Computed values

formula  space group  functional  result
Tb$_{2}$Ni$_{3}$Si$_{5}$  Ibam  DFT-r2SCAN  ε$_{2}$^inter(0.5 eV) 63; ε$_{2}$^inter(0.75 eV) 43; ε$_{2}$^inter(1 eV) 38; ε$_{2}$^inter(1.25 eV) 28; ε$_{2}$^inter(1.5 eV) 21; ε$_{2}$^inter(2 eV) 18
Sc$_{6}$Sn$_{2}$CN  P4/mmm  DFT-r2SCAN  ε$_{2}$^inter(3 eV) 12; ε$_{2}$^inter(5 eV) 9.3
YMg4Rh2  P42/mnm  DFT-r2SCAN  ε$_{2}$^inter(3 eV) 10; ε$_{2}$^inter(5 eV) 3.3
ScGeTe  P4/nmm  DFT-r2SCAN  ε$_{2}$^inter(3 eV) 15; ε$_{2}$^inter(5 eV) 8.3
SrHgSn  P6$_{3}$mc  DFT-r2SCAN  ε$_{2}$^inter(0.5 eV) 7.4; ε$_{2}$^inter(0.75 eV) 13; ε$_{2}$^inter(1 eV) 17; ε$_{2}$^inter(1.25 eV) 23; ε$_{2}$^inter(1.5 eV) 26; ε$_{2}$^inter(2 eV) 40
Mg$_{7}$Bi  P-6m2  DFT-r2SCAN  ε$_{2}$^inter(0.5 eV) 112; ε$_{2}$^inter(0.75 eV) 104; ε$_{2}$^inter(1 eV) 71; ε$_{2}$^inter(1.25 eV) 53; ε$_{2}$^inter(1.5 eV) 42; ε$_{2}$^inter(2 eV) 24
Ca$_{2}$Pt$_{3}$AlSi$_{4}$  P-4m2  DFT-r2SCAN  ε$_{2}$^inter(0.5 eV) 72; ε$_{2}$^inter(0.75 eV) 39; ε$_{2}$^inter(1 eV) 22; ε$_{2}$^inter(1.25 eV) 18; ε$_{2}$^inter(1.5 eV) 16; ε$_{2}$^inter(2 eV) 11
BaSr$_{2}$RhIn  P4/mmm  DFT-r2SCAN  ε$_{2}$^inter(0.5 eV) 26; ε$_{2}$^inter(0.75 eV) 21; ε$_{2}$^inter(1 eV) 16; ε$_{2}$^inter(1.25 eV) 14; ε$_{2}$^inter(1.5 eV) 13; ε$_{2}$^inter(2 eV) 10
La$_{4}$Ni$_{3}$Bi$_{8}$  P-4m2  r2SCAN+rVV10  ε$_{2}$^inter(0.5 eV) 83; ε$_{2}$^inter(0.75 eV) 40; ε$_{2}$^inter(1 eV) 22; ε$_{2}$^inter(1.25 eV) 13; ε$_{2}$^inter(1.5 eV) 9.7; ε$_{2}$^inter(2 eV) 11
BaRhSb  P2$_{1}$/c  r2SCAN+rVV10  ε$_{2}$^inter(0.5 eV) 32; ε$_{2}$^inter(0.75 eV) 29; ε$_{2}$^inter(1 eV) 26; ε$_{2}$^inter(1.25 eV) 22; ε$_{2}$^inter(1.5 eV) 18; ε$_{2}$^inter(2 eV) 14
YPtZn  Pnma  DFT-r2SCAN  ε$_{2}$^inter(0.5 eV) 62; ε$_{2}$^inter(0.75 eV) 46; ε$_{2}$^inter(1 eV) 42; ε$_{2}$^inter(1.25 eV) 35; ε$_{2}$^inter(1.5 eV) 23; ε$_{2}$^inter(2 eV) 13
Hf4Zr3In  Immm  DFT-r2SCAN  ε$_{2}$^inter(3 eV) 13; ε$_{2}$^inter(5 eV) 7.0
La$_{2}$Cu$_{2}$In  P4/mbm  DFT-r2SCAN  ε$_{2}$^inter(3 eV) 12; ε$_{2}$^inter(5 eV) 6.6
RbUSeS  R3m  r2SCAN+rVV10  ε$_{2}$^inter(0.5 eV) 9.2; ε$_{2}$^inter(0.75 eV) 5.9; ε$_{2}$^inter(1 eV) 3.6; ε$_{2}$^inter(1.25 eV) 2.3; ε$_{2}$^inter(1.5 eV) 2.9; ε$_{2}$^inter(2 eV) 1.1
HoPtGe$_{2}$  Immm  DFT-r2SCAN  ε$_{2}$^inter(3 eV) 15; ε$_{2}$^inter(5 eV) 10
D019 Co3Pt  P63/mmc  DFT-r2SCAN  ε$_{2}$^inter(3 eV) 14; ε$_{2}$^inter(5 eV) 7.1
Sc$_{8}$Ge$_{3}$SeS$_{4}$  R-3m  DFT-r2SCAN  ε$_{2}$^inter(3 eV) 9.0; ε$_{2}$^inter(5 eV) 6.6
Sr$_{2}$PtCu$_{3}$As$_{4}$  P-4m2  DFT-r2SCAN  ε$_{2}$^inter(3 eV) 11; ε$_{2}$^inter(5 eV) 7.5
Hf$_{4}$ZnN$_{2}$  Cmcm  DFT-r2SCAN  ε$_{2}$^inter(3 eV) 13; ε$_{2}$^inter(5 eV) 6.9
Sc$_{6}$PtAs$_{2}$S$_{3}$  C2/m  DFT-r2SCAN  ε$_{2}$^inter(0.5 eV) 55; ε$_{2}$^inter(0.75 eV) 30; ε$_{2}$^inter(1 eV) 19; ε$_{2}$^inter(1.25 eV) 14; ε$_{2}$^inter(1.5 eV) 10; ε$_{2}$^inter(2 eV) 7.5
Ni$_{4}$RhZn$_{5}$  P4/mmm  DFT-r2SCAN  ε$_{2}$^inter(3 eV) 7.6; ε$_{2}$^inter(5 eV) 7.3
Hf$_{5}$Co$_{4}$  C2/m  DFT-r2SCAN  ε$_{2}$^inter(3 eV) 15; ε$_{2}$^inter(5 eV) 9.6
RhAgIn2  P4/mmm  DFT-r2SCAN  ε$_{2}$^inter(0.5 eV) 38; ε$_{2}$^inter(0.75 eV) 50; ε$_{2}$^inter(1 eV) 39; ε$_{2}$^inter(1.25 eV) 24; ε$_{2}$^inter(1.5 eV) 17; ε$_{2}$^inter(2 eV) 15
zirconium disilicide (ZrSi$_{2}$)  Cmmm  DFT-r2SCAN  ε$_{2}$^inter(0.5 eV) 44; ε$_{2}$^inter(0.75 eV) 34; ε$_{2}$^inter(1 eV) 31; ε$_{2}$^inter(1.25 eV) 32; ε$_{2}$^inter(1.5 eV) 31; ε$_{2}$^inter(2 eV) 23